Simulation summary

Formula & Space group & Method & Closest Al–Cl contact distance [Å] & Closest Mg–Cl contact distance [Å] & Closest Na–Cl contact distance [Å] \\
\hline
AlMgNaCl₆ & P3̄1c & DFT-r2SCAN & 2.34 & 2.49 & 2.83 \\